vdW-DF2 gives a Cu_Zn center (3-fold site) in MgZn2WO6 (R3) (substituted fraction x = 1/8) (remark: doubtful: it includes the strain energy of another functional's geometry) a substitution energy of 2.33 eV.